Crystal  Space group  System  Method  Remark  Defect formation energy [eV]  observed
Ga3AlAs4  Cm  neutral vacant Ga site (site 1 of 3), pure-element reservoirs, 32-atom supercell  SevenNet-l3i5 (machine-learned potential)  -  2.20  -
TiMoS4  P-6m2  neutral Mo-on-Ti antisite, 24-atom cell, from the pure elements  PBE+D3(BJ)  -  1.39  -
Ga2AlP3  I-4m2  neutral antisite Ga on the Al sublattice, pure-element reservoirs, 30-atom supercell  PBEsol  -  0.33  -
Ga2SbAs  Pmm2  neutral vacant Sb site (site 2 of 2), pure-element reservoirs, 24-atom supercell  LDA  doubtful  2.70  -
InAlPSb  Pmm2  neutral Al vacancy, 32-atom cell, from the pure elements  LDA  doubtful: it includes the strain energy of another functional's geometry  3.13  -
Ta  Im-3m  neutral Ta vacancy, 32-atom cell, from the pure elements  EAM (force field)  -  2.80  Ta (bcc, Im-3m): vacancy formation energy 2.7 eV
zinc-blende HgSe  -  neutral vacant Se site, Hg-rich environment, 32 atoms per supercell  LDA  doubtful: it includes the strain energy of another functional's geometry  1.52  -
HfNbS4  P-3m1  neutral vacant S site (next to 3 Hf), pure-element reservoirs, 24-atom supercell  LDA  doubtful: it includes the strain energy of another functional's geometry  4.53  -
Zr2Al  I4/mcm  neutral N interstitial, 24-atom cell, Al-rich  PET-OMat-S (machine-learned potential)  -  -2.95  -
alpha-CsCl  Pm-3m  neutral Cl vacancy, 32-atom cell, Cl-rich  PBE  doubtful: it includes the strain energy of another functional's geometry  5.75  -
Sn3SiGe4  Cm  neutral vacant Sn site (site 2 of 3), pure-element reservoirs, 32-atom supercell  r2SCAN+rVV10  doubtful: it includes the strain energy of another functional's geometry  2.10  -
CoNi3Si8  Pm-3m  neutral Co-on-Si antisite, 24-atom cell, from the pure elements  PBEsol  -  0.96  -
HfTiO4  P21/m  neutral vacant Hf site, pure-element reservoirs, 24-atom supercell  SevenNet-l3i5 (machine-learned potential)  doubtful: it relaxed to a cell whose proportions differ from the given one's by over 8%  15.66  -
Hf2CSn MAX phase  -  neutral antisite Hf on the Sn sublattice, pure-element reservoirs, 32-atom supercell  MACE-MPA-0 (machine-learned potential)  -  1.44  -
ZrSnSe4  Imma  neutral antisite Zr on the Sn sublattice, pure-element reservoirs, 24-atom supercell  PBEsol  doubtful: it includes the strain energy of another functional's geometry  -3.29  -
WMoS2Te2  P-6m2  neutral H interstitial defect, pure-element reservoirs, 24-atom supercell  PBE  doubtful: it includes the strain energy of another functional's geometry  0.18  -
TiSiC2  P3m1  neutral vacant C site (site 3 of 6), pure-element reservoirs, 36-atom supercell  MACE-MPA-0 (machine-learned potential)  -  2.70  -
thortveitite (Sc2Si2O7)  C2/m  neutral Sc vacancy, 33-atom cell, from the pure elements  PBEsol  -  14.43  -
HfZrS4  P-3m1  neutral O interstitial defect, referenced to the elemental phases, 24 atoms per supercell, biaxial ε∥ = +1.5% in (0001)  SevenNet-l3i5+D3(BJ) (machine-learned potential)  -  -0.88  -
ScInSb2Te6  -  neutral vacant Te site (site 3 of 6) in a sheet, pure-element reservoirs, 20-atom supercell  PBEsol  doubtful  1.66  -
Ga4Se3S  P3m1  neutral antisite Se on the S sublattice, pure-element reservoirs, 32-atom supercell  PBE+D3(BJ)  -  0.26  -
Ge3Si3N8  P-6  neutral antisite Si on the Ge sublattice, pure-element reservoirs, 28-atom supercell  SevenNet-l3i5 (machine-learned potential)  -  -2.44  -
D019 Ti3Ga  -  neutral vacant Ti site, Ti-rich environment, 24 atoms per supercell  r2SCAN+D3(BJ)  -  2.21  -
InAl3N3P  Cm  neutral antisite In on the Al sublattice (site 1 of 3), pure-element reservoirs, 24-atom supercell  PET-MAD-S 1.6 (machine-learned potential)  -  2.02  -